Calculated properties

At the PBEsol level, Na2NiO2 [R-3m] shows a calculated band gap of 0.00 eV.
According to r2SCAN, MgPdNiIn [F-43m] has a N(E) within ~0.2 eV of E$_F$ of 0.480 states/eV per atom, an average electron speed at the Fermi level of 7.343 10⁵ m/s, an orientationally averaged unscreened plasma frequency of 7.093 eV and a (ρλ)_avg over directions of 8.014 10⁻¹⁶ Ω m².